Computed values

1. H-covered Si(001)-(2×1) with rebonded SB step edges, apart from the reacting sites, reaction GeH4(g) → GeH3* + H* (dissociative adsorption) at the two atoms of the upper terrace's last dimer (bare Si and bare Si), 4.73 nm² cell: transition-state theory on rev-vdW-DF2//r2SCAN+rVV10 (remark: r2SCAN+rVV10 missed its lab check on barriers) log10 of the rate of crossing the barrier in s⁻¹ (from the gas at 1 Torr, per free site, 400 °C) 2.0, log10 of the rate of crossing the barrier in s⁻¹ (from the gas at 1 Torr, per free site, 600 °C) 2.2, log10 of the rate of crossing the barrier in s⁻¹ (from the gas at 1 Torr, per free site, 800 °C) 2.4, log10 of the rate of crossing the barrier in s⁻¹ (from the gas at 1 Torr, per free site, 1000 °C) 2.5, log10 of the rate constant of crossing the barrier in s⁻¹ (from the adsorbed state, 400 °C) 10.1
2. amorphous SiO2 functionalized with Si-CH3 at 4.1 groups per nm², etch step (*O)3Si(CH3) + H2O(g) → (*O)3Si(OH) + CH4(g) (H2O replacing CH3), at the Si that starts bonded to O at 1.62, O at 1.64, O at 1.67 and C at 1.85 Å, whose 1.85 Å bond breaks, 1.45 nm² cell: transition-state theory on RPBE//r2SCAN+rVV10 (remark: r2SCAN+rVV10 missed its lab check on barriers; may include the release of crowding strain; one patch of a glass that a learned potential made; one site of one small amorphous model) log10 of the rate of crossing the barrier in s⁻¹ (from the gas at 1 Torr, per free site, 25 °C) -32.9, log10 of the rate of crossing the barrier in s⁻¹ (from the gas at 1 Torr, per free site, 250 °C) -18.0, log10 of the rate of crossing the barrier in s⁻¹ (from the gas at 1 Torr, per free site, 600 °C) -9.9
3. otherwise H-covered Si(001)-2×1, reaction Si2H6(g) → SiH3* + SiH3* (dissociative adsorption; SiH3 goes to the Si atom and SiH3 to the Ge atom) at the two atoms of one dimer (bare Si and bare Ge), 2.36 nm² cell: transition-state theory on ωB97M-V//r2SCAN+rVV10 with a CCSD(T) cluster correction (remark: r2SCAN+rVV10 missed its lab check on barriers) log10 of the rate of crossing the barrier in s⁻¹ (from the gas at 1 Torr, per free site, 400 °C) -0.3, log10 of the rate of crossing the barrier in s⁻¹ (from the gas at 1 Torr, per free site, 600 °C) 0.2, log10 of the rate of crossing the barrier in s⁻¹ (from the gas at 1 Torr, per free site, 800 °C) 0.5, log10 of the rate of crossing the barrier in s⁻¹ (from the gas at 1 Torr, per free site, 1000 °C) 0.8, log10 of the rate constant of crossing the barrier in s⁻¹ (from the adsorbed state, 400 °C) 6.5, log10 of the rate constant of crossing the barrier in s⁻¹ (from the adsorbed state, 600 °C) 7.8
4. clean Ge(001)-(2×1), reaction SiH3Cl(g) → SiH2Cl* + H* (dissociative adsorption) at neighbouring atoms of two dimers in one row (bare Ge and bare Ge), 2.56 nm² cell: transition-state theory on HSE06-D3(BJ)//r2SCAN+rVV10 (remark: r2SCAN+rVV10 missed its lab check on barriers) log10 of the rate of crossing the barrier in s⁻¹ (from the gas at 1 Torr, per free site, 300 °C) 0.6, log10 of the rate of crossing the barrier in s⁻¹ (from the gas at 1 Torr, per free site, 400 °C) 0.8, log10 of the rate of crossing the barrier in s⁻¹ (from the gas at 1 Torr, per free site, 500 °C) 0.9, log10 of the rate constant of crossing the barrier in s⁻¹ (from the adsorbed state, 300 °C) 6.6, log10 of the rate constant of crossing the barrier in s⁻¹ (from the adsorbed state, 400 °C) 7.3, log10 of the rate constant of crossing the barrier in s⁻¹ (from the adsorbed state, 500 °C) 7.9